DFT results

crystal, system, theory, remark, C_Q (e²qQ/h) of ¹⁷O [MHz], quadrupole asymmetry parameter η
non-crystalline InGaZnO4, "O atom (bonded to 1 In, 1 Ga and 2 Zn; 3.92 Å from the defect) at an O vacancy holding one H (charge -1; as H on metal; the missing O was bonded to 1 In, 1 Ga and 2 Zn; nearest metals Ga at 1.7 Å, Zn at 2.0 Å, Zn at 2.4 Å, In at 3.1 Å and Ga at 3.2 Å)", r2SCAN, "such values missed their lab check; a learned potential made the glass; it may ionize in a larger cell; metals trap two of the electrons, and in HSE06 such forms are almost never as stable as charge +1", 3.38, 0.56